First-principles data

Compound	Case	Method	Remark	Result
α-quartz SiO2(0001) at a coverage of 9.7 F nm⁻²	etch step (*O)SiF3 + COF2(g) → *OCOF + SiF4(g) (COF2 breaking the last Si-O back bond; once the site has reacted with 1 HF), simulation box with 1.44 nm² in-plane area	r2SCAN+rVV10	this method missed its lab check on barriers	activation barrier (from the adsorbed state) 2.46 eV; transition-state energy (relative to the separated reactants) 2.16 eV; reverse barrier (from the adsorbed products) 2.71 eV; overall barrier (largest rise from any state to a later one, desorption included) 2.46 eV
Si(110) at 1 ML H coverage (one H on every top-layer Si)	reaction Si-H* + BCl3 → Si-Cl* + BHCl2, 1.25 nm² of surface per supercell	ωB97M-V//r2SCAN+rVV10	r2SCAN+rVV10 missed its lab check on barriers	activation barrier (from the adsorbed state) 1.09 eV; transition-state energy (relative to the separated reactants) 0.75 eV